GaGeCN (P3m1, trigonal) by hybrid DFT (HSE06) -> calculated lowest direct bandgap 3.09 eV, calculated E$_g$ (with SOC) 3.07 eV, mass density 6.01 g/cc, energy relative to competing phases 218 meV/atom
TaFeO$_4$ (P2$_1$/c, monoclinic) by r2SCAN+U -> calculated lowest direct bandgap 2.70 eV, calculated E$_g$ (with SOC) 2.60 eV
In$_2$Na$_9$KO$_8$ (Pnma, orthorhombic) by hybrid DFT (HSE06) -> calculated lowest direct bandgap 3.29 eV, calculated E$_g$ (with SOC) 3.29 eV
NF$_3$ (R3m, rhombohedral) by hybrid DFT (HSE06) -> calculated lowest direct bandgap 8.84 eV
SnSb$_2$Te$_4$ (R-3m, rhombohedral) by hybrid DFT (HSE06) -> calculated lowest direct bandgap 0.35 eV
CsWO$_2$F$_5$ (C2, monoclinic) by hybrid DFT (HSE06) -> calculated lowest direct bandgap 4.28 eV
rhombohedral FeBiO$_3$ by r2SCAN+U -> calculated lowest direct bandgap 2.70 eV
Sn$_2$BaO$_5$ (Pbam, orthorhombic) by hybrid DFT (HSE06) -> calculated lowest direct bandgap 3.54 eV, mass density 6.33 g/cc, energy relative to competing phases 37 meV/atom